First-principles data

- CsCdTlCl6 (space group P312), +1.5% biaxial strain in the (0001) plane: DFT (r2SCAN) lowest optical phonon at the zone centre (negative if imaginary) 42.21 cm⁻¹, mean electronic relative permittivity 2.761, long-wavelength refractive index (mean over directions) 1.662